BaAsO<sub>3</sub> [#225] | DFT-PBEsol | mean electron effective mass 0.24 electron masses
CaCuGe [#129] | DFT-PBEsol (remark: without LO-TO splitting) | highest zone-center phonon frequency 222 cm⁻¹
Ga<sub>4</sub>N<sub>3</sub>As [#156], +3% biaxial strain in the (10-10) plane | MS-PBEl | density of states within about 0.2 eV of the Fermi level 0.096 states/eV per atom
AgAuSn<sub>4</sub> [#123] | PET-OMat-S (machine-learned potential) | shear modulus (Hill average) 4.44 GPa | Young's modulus (Hill average) 12.93 GPa | elastic constant C11 58.20 GPa | elastic constant C12 51.24 GPa | elastic constant C13 46.00 GPa | elastic constant C33 59.90 GPa
La<sub>2</sub>AuAl<sub>7</sub> [#115] | AM05 (remark: doubtful: it includes the strain energy of another functional's geometry) | formation energy -0.45 eV per atom
ordered KSnSe<sub>2.5</sub>S<sub>0.5</sub> [#1] | DFT-r2SCAN | hole mass (harmonic mean over directions) 1.354 m_e | highest zone-centre vibration of the computed cell 347.0 cm⁻¹ | energy of mixing from KSnS3 and KSnSe3 in the P-1 structure 9.389 meV/atom
Cs2PbCl2At2 [I4/mmm], -1% uniaxial strain along [110] | DFT-r2SCAN (remark: without LO-TO splitting) | highest zone-center phonon frequency 119 cm⁻¹
RhPtZnSn [Pmmm] | PET-MAD-S 1.6 (machine-learned potential) (remark: without LO-TO splitting) | highest zone-center phonon frequency 202 cm⁻¹
ordered Cu<sub>2</sub>ZnSiSe<sub>2.5</sub>S<sub>1.5</sub> [#1], +2.25% shear strain between [001] and [100] | DFT-r2SCAN | lowest optical phonon at the zone centre (negative if imaginary) 54.75 cm⁻¹
ScLiZnAl [#216] | DFT-r2SCAN | volume 16.0 Å³ per atom
TaW5Mo2 [I4/mmm] | PET-OMat-S (machine-learned potential) (remark: without LO-TO splitting) | highest zone-center phonon frequency 250 cm⁻¹
NiIn<sub>2</sub>SnBi [#156] | DFT-HSE06 | density of states within about 0.2 eV of the Fermi level 0.426 states/eV per atom
ZnSnBi2 [I-42d], +1.5% uniaxial strain along [001], other dimensions held | DFT-HSE06 | calculated band gap 0.00 eV
Ti<sub>4</sub>RuIrSi<sub>4</sub> [#12] | optB88-vdW | volume 14.9 Å³ per atom
TiGeO<sub>4</sub> [#65], at 10 GPa | DFT-HSE06 | calculated smallest direct gap 2.970 eV
BaScNi<sub>2</sub>Si<sub>2</sub> [#99] | DFT-PBEsol | elastic constant C33 48.10 GPa | elastic constant C44 23.56 GPa | Drude plasma energy (mean over directions) 3.215 eV | Drude plasma energy (in the basal plane) 3.760 eV | Drude plasma energy (along c) 1.654 eV | resistivity times mean free path, ρλ (mean over directions) 15.81 10⁻¹⁶ Ω m²
LiLa2AgO2Se2 [P-4m2] | r²SCAN+D3(BJ)-ATM | static dielectric constant 17.4
VPd2Ag [P4/mmm] | DFT-r2SCAN | bulk modulus 163 GPa
MgCdZnO<sub>3</sub> [#156], -1.5% uniaxial strain along [1-100] | DFT-HSE06 | calculated smallest direct gap 1.978 eV
CaZnOTe [#186] | DFT (LDA) | calculated smallest direct gap 1.480 eV
InFeNAs [#160] | HSE12s | largest spin moment on one atom 3.823 μB
K<sub>2</sub>TiH<sub>5</sub> [#123] | HISS (remark: doubtful: the run may have ended in a false, metastable or unconverged electronic or spin state) | largest spin moment on one atom 0.562 μB
SrZnInAl2 [Imm2] | N12 | density of states within about 0.2 eV of the Fermi level 0.209 states/eV per atom
TaV<sub>2</sub>MoO<sub>6</sub> [#146] | DFT-r2SCAN (remark: doubtful) | mean electron effective mass 1.27 electron masses